DFT results

crystal	case	method	remark	result
the reaction Hf(N(CH3)2)3(Cp)* → Hf(N(CH3)2)3* + (Cp)* on Hf/N-terminated HfN(100)	-	rev-vdW-DF2	this method puts whole depositions too far uphill	ΔrE for separately adsorbed species -0.93 eV
reaction CH₃C(CH)(O)O* + O* → CH₃C(C)(O)O* + OH* on the Ir(100) surface	-	optB88-vdW//rev-vdW-DF2	not checked against measurements	ΔrE for separately adsorbed species 0.11 eV
sixfold-coordinated site on ScF₃(100)	ligand transfer F* + SiCl2(CH3)2 → Cl* + SiFCl(CH3)2, which hands Cl to a top Sc atom (originally bonded to 6 F), 1.62 nm² supercell	RPBE//r2SCAN+rVV10	not checked against measurements; other bonds change too	ΔE_rxn from the most strongly bound state found to the separated products 0.57 eV
a-SiC:H (42 at.% H, Si₄₀C₄₄H₆₀)	reaction Si-Si + HBr → Si-Br + H-Si of one molecule with one Si-Si bond, at a representative 2.31 Å Si–Si bond, attacked Si coordinated by 1 H, 2 C and 1 Si, leaving Si by 2 C and 2 Si at 103°, 113° and 114° to the bond	r2SCAN+rVV10	this method missed its lab check on reaction energies; the glass is a bond-switching model	reaction energy relative to the gas-phase molecule and the pristine glass (negative = exothermic) 0.82 eV
the reaction Cu(dmap)* → Cu(CH3N(CH3)CH2C(CH3)O)* + H* on Al/Cu-terminated θ-CuAl2(101)	dmap: 1-dimethylamino-2-propoxide	r2SCAN+rVV10//rev-vdW-DF2	this method puts whole depositions too far uphill	ΔrE for separately adsorbed species 0.84 eV
Si₀.₅Ge₀.₅(100)-(2×1) surface, each dimer atom capped by one F	etch step H(g) → H (on its neighbour Si), with the surface's Ge-Si parted (the first reaction of H• near the Ge-Si dimer bond of (*Si)2(*SiF)GeF), near the site: one Si atom starts bonded to F at 1.59, Ge at 2.38, Ge at 2.39, Ge at 2.46 Å, 1.22 nm² cell	HSE06-D3(BJ)//r2SCAN+rVV10	not checked against measurements; its electronic state is in doubt; one random arrangement of the alloy	reaction energy relative to the separated reactants -1.20 eV
reaction H₂* → 2 H* on Si-terminated NiSi₂(111) precovered with 7.8 Cl per nm²	supercell area of 1.15 nm²	optB88-vdW//rev-vdW-DF2	not checked against measurements	ΔrE for separately adsorbed species 0.41 eV
CHOH* → HCO* + H* on Al/Cu-terminated η2-CuAl(001) (axes b < c < a)	-	r2SCAN+rVV10//rev-vdW-DF2	not checked against measurements	ΔrE for separately adsorbed species -0.54 eV
the reaction CH3NH2* → CH3NH* + H* on Pt(111)	-	optB88-vdW//rev-vdW-DF2	not checked against measurements	ΔrE for separately adsorbed species 0.63 eV
surface reaction SiCH₂CHCH₂_ads → CH₂CHCH₂_ads + Si_ads on CoSi₂(110) terminated by both Co and Si atoms	-	rev-vdW-DF2	not checked against measurements	ΔrE for separately adsorbed species 0.20 eV
reaction Rh(acac)(cod)* → Rh(cyclo[CH2CH2CHCHCH2CHCHCH])(acac)* + H* on Rh(100)	acac: acetylacetonate, cod: 1,5-cyclooctadiene	optB88-vdW//rev-vdW-DF2	this method puts whole depositions too far uphill	ΔrE for separately adsorbed species -0.12 eV
reaction Al(EtCp)(CH3)2* → Al(CH3)2* + (EtCp)* on Al-terminated NiAl(100)	-	RPBE//rev-vdW-DF2	this method puts whole depositions too far uphill; an adsorbate's ring lies on the surface, and has nearly left its metal	ΔrE for separately adsorbed species -0.92 eV